Within r²SCAN+rVV10, HF adsorbed on fluorinated anatase TiO2(001), with 4.7 terminal F per nm² (associative (non-dissociative) adsorption at 0.78 nm⁻²) (remark: the real surface's reconstruction is left out) is found to have a Bader net charge on the adsorbed molecule or its fragments of 0.02 e and an adsorbate-induced shift of the vacuum level of -0.29 eV.
Within r²SCAN+rVV10, (benzene)(1,3-cyclohexadiene)ruthenium adsorbed on bare β-Mo2N(001) (coverage 0.69 per nm², intact) (remark: partly dissociated, with a bond stretched by over 18%; the surface is metastable, as it has a lower form) is found to have a Bader net charge on the adsorbed molecule or its fragments of -1.36 e and a ΔWF on adsorption of -0.31 eV.
Within r²SCAN+rVV10, Ta(NMe2)5 adsorbed on amorphous Al2O3 with 7.2 OH per nm² (associative (non-dissociative) adsorption at 0.45 nm⁻²) (remark: partly dissociated, with a bond stretched by over 18%; one small patch, and a learned potential made the glass; the surface is metastable, as it has a lower form; at best metastable, as a reacted form is lower in r2SCAN+rVV10; a bond of the surface opens) is found to have a Bader net charge on the adsorbed molecule or its fragments of -0.08 e and an adsorbate-induced shift of the vacuum level of -0.28 eV.
Within rev-vdW-DF2, adsorbed CNH₂ on Ni–Si-terminated NiSi(010) (lattice constants ordered b < a < c) is found to have a net adsorbate charge (Bader partitioning of the electron density) of -1.27 e, a ΔWF on adsorption, 1.16 nm² per adsorbate of -0.65 eV and a largest harmonic frequency of the adsorbed species of 3447 1/cm.
AlMe3 adsorbed on Pt(111), with a quarter layer of O in fcc hollows (2×2) (associative (non-dissociative) adsorption at 0.94 nm⁻²) was studied in r²SCAN+rVV10 (remark: at best metastable, as a reacted form is lower in r2SCAN+rVV10), where its Bader net charge on the adsorbed molecule or its fragments equals 0.09 e and its ΔWF on adsorption equals -0.05 eV.
MeSH adsorbed on fluorinated monoclinic HfO2(-111), with 18.3 F per nm² (associative (non-dissociative) adsorption at 0.76 nm⁻²) was studied in r²SCAN+rVV10 (remark: the surface is metastable, as it has a lower form; a bond of the surface opens), where its Bader net charge on the adsorbed molecule or its fragments equals 0.15 e and its adsorbate-induced shift of the vacuum level equals -0.50 eV.
Within rev-vdW-DF2, SiIN(CH3)2 adsorbed on Si-terminated C49-TiSi2(021) (axes a < c < b) is found to have a net adsorbate charge (Bader partitioning of the electron density) of -0.44 e, a ΔWF on adsorption, 1.36 nm² per adsorbate of -0.53 eV and a largest harmonic frequency of the adsorbed species of 3020 1/cm.
Pt(CH₂)(CH₃)(CO)₂ adspecies on the Si-terminated (011) surface of PtSi (cell axes b < a < c) was studied in rev-vdW-DF2, where its net adsorbate charge (Bader partitioning of the electron density) equals -0.94 e, its ΔWF on adsorption, 1.58 nm² per adsorbate equals -0.18 eV and its largest harmonic frequency of the adsorbed species equals 3056 1/cm.
CHCHCHCC/RuAl(100) (Al-terminated) was studied in rev-vdW-DF2, where its net adsorbate charge (Bader partitioning of the electron density) equals -3.49 e, its ΔWF on adsorption, 1.07 nm² per adsorbate equals 0.52 eV and its largest harmonic frequency of the adsorbed species equals 2985 1/cm.
AlMe3 adsorbed on hydroxylated β-Ga2O3(010), with 5.8 terminal OH and 5.8 bridging OH per nm² (coverage 0.73 per nm², intact) was studied in r²SCAN+rVV10 (remark: at best metastable, as a reacted form is lower in r2SCAN+rVV10), where its Bader net charge on the adsorbed molecule or its fragments equals 0.04 e and its adsorbate-induced shift of the vacuum level equals 0.52 eV.
Within rev-vdW-DF2, H₂ on H-precovered Mo(110) (10.7 H/nm²) (in-plane cell area 1.12 nm²) (remark: it may split as it lands) is found to have a net adsorbate charge (Bader partitioning of the electron density) of -0.12 e, an adsorption-induced work function shift Δφ of -0.13 eV and a largest harmonic frequency of the adsorbed species of 2801 1/cm.
Within rev-vdW-DF2, O₃ on EtCp-precovered Rh(111) (1.9 EtCp/nm²) (in-plane cell area 1.57 nm²) (remark: includes a transfer of charge that depends on the cell, and is probably overstated; an adsorbed state may be short-lived; only a state on top of the layer, and a chemisorbed one may have been missed; it may split as it lands) is found to have a net adsorbate charge (Bader partitioning of the electron density) of -0.50 e, an adsorption-induced work function shift Δφ of 1.01 eV and a largest harmonic frequency of the adsorbed species of 1024 1/cm.